underdense amorphous InGaZnO$_4$ of density 5.53 g/cm³, Zn atom (bonded to 5 O; 3.89 Å from the defect) at an O vacancy (charge 0; the missing O was bonded to 2 In, 1 Ga and 1 Zn; nearest metals Zn at 1.5 Å, Ga at 1.6 Å, In at 2.3 Å, In at 2.6 Å and Zn at 3.8 Å) | HSE06 on r²SCAN geometries (remark: such values missed their lab check; a learned potential made the glass) | nuclear quadrupole coupling constant C_Q of ⁶⁷Zn -20.3 MHz
In-Ga-Zn oxide (amorphous, 1:3:2 metal atomic ratio), Zn atom (bonded to 4 O; 3.88 Å from the defect) at an O vacancy holding one H (charge -1; as H on metal; the missing O was bonded to 1 In, 1 Ga and 2 Zn; nearest metals Zn at 1.4 Å, Ga at 1.6 Å, Zn at 2.3 Å, In at 2.4 Å and Ga at 3.4 Å) | HSE06 on r²SCAN geometries (remark: such values missed their lab check; a learned potential made the glass; it may ionize in a larger cell; metals trap two of the electrons, and in HSE06 such forms are almost never as stable as charge +1) | nuclear quadrupole coupling constant C_Q of ⁶⁷Zn 33.0 MHz
In-Ga-Zn oxide (amorphous, 4:1:1 metal atomic ratio), Zn atom (bonded to 4 O; 2.31 Å from the defect) at interstitial H (charge -1; as a hydroxyl; nearest metals Zn at 2.3 Å, Ga at 2.5 Å, In at 2.5 Å, Zn at 2.7 Å and Ga at 2.8 Å) | r2SCAN (remark: such values missed their lab check; a learned potential made the glass; it may ionize in a larger cell; metals trap two of the electrons, and in HSE06 such forms are almost never as stable as charge +1) | nuclear quadrupole coupling constant C_Q of ⁶⁷Zn 20.4 MHz | asymmetry parameter η of the electric field gradient tensor 0.39
amorphous GaZnO_x (Ga/Zn = 2/1), Zn atom (bonded to 4 O; to 5 O without the defect; 3.20 Å from the defect) at interstitial H (charge -1; as H on metal; nearest metals Ga at 1.6 Å, Ga at 1.9 Å, Ga at 2.6 Å, Zn at 2.7 Å and Zn at 3.2 Å) | LAK on r²SCAN geometries (remark: such values missed their lab check; a learned potential made the glass; usually not the lowest form at this charge) | nuclear quadrupole coupling constant C_Q of ⁶⁷Zn -20.4 MHz
amorphous InZnO_x (In/Zn = 2/1), Zn atom (with a share of the trapped electrons; neighbours O at 1.90, 1.94 and 2.19 Å; nearest metal In at 2.72 Å; 1.76 Å from the defect) at an O vacancy holding one H (charge -1; as H on metal; the missing O was bonded to 3 In and 1 Zn; nearest metals Zn at 1.8 Å, In at 1.8 Å, In at 2.2 Å, Zn at 2.9 Å and In at 3.2 Å) | r2SCAN (remark: such values missed their lab check; a learned potential made the glass; it may ionize in a larger cell; metals trap two of the electrons, and in HSE06 such forms are almost never as stable as charge +1) | nuclear quadrupole coupling constant C_Q of ⁶⁷Zn 26.2 MHz | asymmetry parameter η of the electric field gradient tensor 0.66
amorphous GaZnO_x (Ga/Zn = 1/5), Zn atom (bonded to 4 O; 3.62 Å from the defect) at an O vacancy (charge 0; the missing O was bonded to 2 Ga and 1 Zn; nearest metals Ga at 1.4 Å, Ga at 1.6 Å, Zn at 1.7 Å, Zn at 3.3 Å and Zn at 3.4 Å) | r2SCAN (remark: such values missed their lab check; a learned potential made the glass) | nuclear quadrupole coupling constant C_Q of ⁶⁷Zn 23.0 MHz | asymmetry parameter η of the electric field gradient tensor 0.57
In-Ga-Zn oxide (amorphous, 2:1:1 metal atomic ratio), Zn atom (bonded to 4 O at 1.88 to 2.00 Å), defect-free, quenched sample 4 | r²SCAN with semicore states (remark: such values missed their lab check; a learned potential made the glass) | nuclear quadrupole coupling constant C_Q of ⁶⁷Zn 16.6 MHz
In-Ga-Zn oxide (amorphous, 1:1:2 metal atomic ratio), Zn atom (bonded to 4 O at 1.91 to 2.02 Å), defect-free, quenched sample 1 | r²SCAN with semicore states (remark: such values missed their lab check; a learned potential made the glass; the sign means little, as η is near 1) | nuclear quadrupole coupling constant C_Q of ⁶⁷Zn -23.3 MHz
In-Ga-Zn oxide (amorphous, 3:1:2 metal atomic ratio), Zn atom (bonded to 4 O; 3.39 Å from the defect) at an O vacancy holding two H (charge +2; as one H on metal and a hydroxyl; the missing O was bonded to 2 In and 1 Ga; nearest metals In at 2.1 Å, In at 2.4 Å, Ga at 2.4 Å, Ga at 3.2 Å and Zn at 3.5 Å) | LAK on r²SCAN geometries (remark: such values missed their lab check; a learned potential made the glass; the sign means little, as η is near 1) | nuclear quadrupole coupling constant C_Q of ⁶⁷Zn -27.1 MHz
amorphous In-Ga-Zn oxide (In:Ga:Zn = 1:4:1), Zn atom (bonded to 4 O; 3.64 Å from the defect) at interstitial H (charge +1; as a hydroxyl; nearest metals Ga at 2.4 Å, Ga at 2.6 Å, In at 2.6 Å, Ga at 2.8 Å and Ga at 2.9 Å) | LAK on r²SCAN geometries (remark: such values missed their lab check; a learned potential made the glass; includes a lasting rearrangement of the glass) | nuclear quadrupole coupling constant C_Q of ⁶⁷Zn 21.9 MHz
amorphous In-Ga-Zn oxide (In:Ga:Zn = 1:1:4), Zn atom (bonded to 4 O; 3.97 Å from the defect) at interstitial H (charge -1; as a hydroxyl; nearest metals In at 2.5 Å, Zn at 2.7 Å, Zn at 2.7 Å, Zn at 2.7 Å and Zn at 2.7 Å) | HSE06 on r²SCAN geometries (remark: such values missed their lab check; a learned potential made the glass; metals trap two of the electrons, and in HSE06 such forms are almost never as stable as charge +1; includes a lasting rearrangement of the glass) | nuclear quadrupole coupling constant C_Q of ⁶⁷Zn -24.0 MHz
In-Ga-Zn oxide (amorphous, 2:1:2 metal atomic ratio), Zn atom (neighbours O at 1.94, 1.95 and 2.08 Å; H at 1.70 Å; nearest metal Zn at 2.75 Å; 1.7 Å from the defect) at interstitial H (charge -1; as H on metal; nearest metals Zn at 1.7 Å, In at 1.8 Å, In at 2.4 Å, In at 3.1 Å and Zn at 3.6 Å) | r2SCAN (remark: such values missed their lab check; a learned potential made the glass; usually not the lowest form at this charge) | nuclear quadrupole coupling constant C_Q of ⁶⁷Zn -21.8 MHz | asymmetry parameter η of the electric field gradient tensor 0.66
amorphous In-Zn oxide (In:Zn = 1:5), Zn atom (bonded to 4 O; 2.70 Å from the defect) at interstitial H (charge +1; as a hydroxyl; nearest metals Zn at 2.5 Å, Zn at 2.5 Å, Zn at 2.5 Å, Zn at 2.6 Å and Zn at 2.7 Å) | HSE06 on r²SCAN geometries (remark: such values missed their lab check; a learned potential made the glass) | nuclear quadrupole coupling constant C_Q of ⁶⁷Zn 18.3 MHz
amorphous In-Zn oxide (In:Zn = 1:3), Zn atom (bonded to 4 O; 3.30 Å from the defect) at interstitial H (charge -1; as a hydroxyl; nearest metals Zn at 2.2 Å, Zn at 2.3 Å, Zn at 2.4 Å, Zn at 2.6 Å and In at 2.8 Å) | HSE06 on r²SCAN geometries (remark: such values missed their lab check; a learned potential made the glass; it may ionize in a larger cell; metals trap two of the electrons, and in HSE06 such forms are almost never as stable as charge +1) | nuclear quadrupole coupling constant C_Q of ⁶⁷Zn -25.7 MHz
In-Ga-Zn oxide (amorphous, 1:3:6 metal atomic ratio), Zn atom (bonded to 4 O; 2.81 Å from the defect) at interstitial H (charge -1; as a hydroxyl; nearest metals Ga at 2.3 Å, Zn at 2.4 Å, Zn at 2.7 Å, Zn at 2.8 Å and In at 3.0 Å) | r2SCAN (remark: such values missed their lab check; a learned potential made the glass; metals trap two of the electrons, and in HSE06 such forms are almost never as stable as charge +1) | nuclear quadrupole coupling constant C_Q of ⁶⁷Zn -30.8 MHz | asymmetry parameter η of the electric field gradient tensor 0.55
amorphous InZnO_x (In/Zn = 1/2), Zn atom (bonded to 4 O; to 5 O without the defect; 2.33 Å from the defect) at interstitial H (charge -1; as H on metal; nearest metals Zn at 1.6 Å, Zn at 1.8 Å, Zn at 2.3 Å, Zn at 3.1 Å and In at 3.3 Å) | HSE06 on r²SCAN geometries (remark: such values missed their lab check; a learned potential made the glass; usually not the lowest form at this charge; includes a lasting rearrangement of the glass) | nuclear quadrupole coupling constant C_Q of ⁶⁷Zn 17.9 MHz
amorphous In-Ga-Zn oxide (In:Ga:Zn = 3:1:1), Zn atom (bonded to 4 O at 2.00 to 2.03 Å), defect-free, quenched sample 2 | r2SCAN (remark: such values missed their lab check; a learned potential made the glass; the sign means little, as η is near 1) | nuclear quadrupole coupling constant C_Q of ⁶⁷Zn 12.2 MHz | asymmetry parameter η of the electric field gradient tensor 0.98
In-Ga-Zn oxide (amorphous, 2:1:3 metal atomic ratio), Zn atom (bonded to 4 O; 3.72 Å from the defect) at an O vacancy holding one H (charge +1; as H on metal; the missing O was bonded to 2 In and 2 Zn; nearest metals In at 1.9 Å, Zn at 1.9 Å, In at 2.4 Å, Zn at 2.4 Å and Zn at 3.7 Å) | HSE06 on r²SCAN geometries (remark: such values missed their lab check; a learned potential made the glass) | nuclear quadrupole coupling constant C_Q of ⁶⁷Zn 20.2 MHz
In-Ga-Zn oxide (amorphous, 4:2:3 metal atomic ratio), Zn atom (bonded to 5 O; 2.75 Å from the defect) at interstitial H (charge -1; as a hydroxyl; nearest metals Ga at 2.4 Å, Zn at 2.6 Å, Zn at 2.8 Å, In at 2.9 Å and Ga at 3.0 Å) | HSE06 on r²SCAN geometries (remark: such values missed their lab check; a learned potential made the glass; metals trap two of the electrons, and in HSE06 such forms are almost never as stable as charge +1) | nuclear quadrupole coupling constant C_Q of ⁶⁷Zn 14.8 MHz
amorphous In-Zn oxide (In:Zn = 1:1), Zn atom (bonded to 4 O; 2.61 Å from the defect) at interstitial H (charge +1; as a hydroxyl; nearest metals Zn at 2.4 Å, In at 2.5 Å, Zn at 2.6 Å, In at 2.6 Å and In at 2.7 Å) | HSE06 on r²SCAN geometries (remark: such values missed their lab check; a learned potential made the glass) | nuclear quadrupole coupling constant C_Q of ⁶⁷Zn -10.2 MHz
In-Ga-Zn oxide (amorphous, 10:1:1 metal atomic ratio), Zn atom (bonded to 4 O; 4.00 Å from the defect) at interstitial H (charge +1; as a hydroxyl; nearest metals In at 2.5 Å, In at 2.6 Å, In at 2.7 Å, In at 2.9 Å and In at 3.1 Å) | r2SCAN (remark: such values missed their lab check; a learned potential made the glass; includes a lasting rearrangement of the glass) | nuclear quadrupole coupling constant C_Q of ⁶⁷Zn 28.4 MHz | asymmetry parameter η of the electric field gradient tensor 0.42
In-Ga-Zn oxide (amorphous, 5:1:6 metal atomic ratio), Zn atom (bonded to 4 O; 3.68 Å from the defect) at an O vacancy (charge 0; the missing O was bonded to 2 In and 1 Ga; nearest metals Ga at 1.5 Å, In at 1.8 Å, Zn at 3.2 Å, In at 3.3 Å and Zn at 3.4 Å) | HSE06 on r²SCAN geometries (remark: such values missed their lab check; a learned potential made the glass; includes a lasting rearrangement of the glass) | nuclear quadrupole coupling constant C_Q of ⁶⁷Zn 12.6 MHz
amorphous GaZnO_x (Ga/Zn = 1/2), Zn atom (bonded to 4 O at 1.91 to 2.06 Å), defect-free, quenched sample 1 | LAK on r²SCAN geometries (remark: such values missed their lab check; a learned potential made the glass) | nuclear quadrupole coupling constant C_Q of ⁶⁷Zn 23.0 MHz